TiN(111) surface with a full O monolayer at bulk-continuation N sites, one in three O present as O-H, reaction Ru(cymene)(chd) → Ru(cymene)* + chd (with further changes of bonds; Ru(cymene)(chd) = (1,3-cyclohexadiene)(p-cymene)ruthenium), A = 0.93 nm², P = 10 Pa by transition-state theory on r2SCAN+rVV10 (remark: this method missed its lab check on sticking probabilities; crowded by its periodic images; other bonds change too; with estimated vibrations) -> Arrhenius activation energy of the reaction from the adsorbed state (250 °C) 1.96 eV, log10 of the prefactor of the reaction from the adsorbed state in s⁻¹ (250 °C) 14.0, log10 of the rate constant of the reaction from the adsorbed state in s⁻¹ (250 °C) -4.9, log10 of the reverse rate constant in s⁻¹ (250 °C) 7.3, log10 of the reaction probability per collision (250 °C) -11.4
a-Al2O3 (7.2 OH/nm²), reaction [C7H5O2]* + MoCl5 → Cl* + [C7H5O2]MoCl4* at a full inhibitor layer of benzoic acid (bound by PhCOOH + OH* → C7H5O2* + H2O; 4.5 per nm²), A = 1.11 nm², P = 10 Pa by transition-state theory on r2SCAN+rVV10 (remark: not checked against measurements; from a constrained structure, not a true saddle; one patch of a glass that a learned potential made; the slab has a lower form; with estimated vibrations) -> Arrhenius activation energy of the reaction from the adsorbed state (400 °C) 3.90 eV, log10 of the prefactor of the reaction from the adsorbed state in s⁻¹ (400 °C) 10.3, log10 of the rate constant of the reaction from the adsorbed state in s⁻¹ (400 °C) -18.8, log10 of the reaction probability per collision (400 °C) -32.5